Computed values

Compound & Space group & System & Theory & Result \\
\hline
Ge3Si & Pmc21 & (010) surface, 20.6 Å film, hydrogen-capped & hybrid DFT (HSE06) & slab thickness between the outermost non-H nuclei 18.14 angstrom; shortest distance between non-H atoms 2.392 angstrom \\
Pt2RhSc & P4/mmm, #123 & neutral Pt-on-Sc antisite, 32-atom supercell, referenced to the pure elements & PET-OMat-S (machine-learned potential) & formation energy E_f 3.77 eV \\